compound, case, theory, remark, activation barrier for ferroelectric switching [meV per formula unit]
polar orthorhombic (Pca21) Hf0.5Zr0.5O2 with Bi on 18.8% of the cation sites and compensating vacancies on 4.69% of the O sites, "stress-free, one quasi-random Hf13Zr13Bi6O61 cell, lowest unconstrained path found for polarization reversal in 32 formula units", r2SCAN, not checked against measurements, 42.7
"HfO₂:Ni (Pca2₁, 9.38% cation-site substitution, 4.69% of O sites vacant for charge balance)", "σ = 0, Hf₂₉Ni₃O₆₁ SQS (one configuration), homogeneous P reversal through P4_2/nmc", LDA, not checked against measurements; probably an upper bound; an electronic state is unsure, 38.5
"polar orthorhombic Hf₀.₅Zr₀.₅O₂ whose cation sites are 3.12% Al and 3.12% Y, with 1.56% of the O sites vacant to compensate", "σ = 0, one Hf₁₅Zr₁₅AlYO₆₃ SQS supercell, coherent polarization reversal with polar/spacer layer exchange", r2SCAN, not checked against measurements; another path to the same state is lower, 65.5
"HfO₂:Al (Pca2₁, 6.25% cation-site substitution, 1.56% of O sites vacant for charge balance)", "(001) thin film, 0% epitaxial strain, one Hf₃₀Al₂O₆₃ SQS supercell, lowest unconstrained path found for ferroelectric switching of 32 f.u.", HSE06 on r2SCAN+rVV10 geometries, not checked against measurements, 26.7